* rhombohedral Pb2Zn3S5 in R3m, no. 160, at 6 GPa: hybrid DFT (HSE06) a 3.790 Å, unit-cell parameter c 54.69 Å, calculated density 5.644 g/cm^3, mean nearest-neighbor separation 2.378 Å, distance from zinc to the closest atom in its first coordination shell 2.274 Å, d_max from Zn to its first coordination shell 2.377 Å
* ilmenite-type ZnGeO3 in R-3, no. 148: hybrid DFT (HSE06) a 4.968 Å, unit-cell parameter c 13.92 Å, calculated density 6.227 g/cm^3, mean nearest-neighbor separation 1.895 Å [lab value: a = 4.957, c = 13.86 Å (ilmenite type, high-pressure phase)]
* Mg2MnN3 in P-1, -2% uniaxial strain along [001]: DFT-PBEsol a 5.242 Å, unit-cell parameter b 5.322 Å, unit-cell parameter c 5.783 Å, calculated density 3.455 g/cm^3, mean nearest-neighbor separation 1.842 Å, distance from nitrogen to the closest atom in its first coordination shell 1.678 Å
* rhombohedral MnPtTe in R3m, no. 160: DFT (r2SCAN) a 4.462 Å, unit-cell parameter c 10.95 Å, calculated density 9.968 g/cm^3, mean nearest-neighbor separation 2.724 Å, distance from platinum to the closest atom in its first coordination shell 2.721 Å, d_max from Pt to its first coordination shell 2.744 Å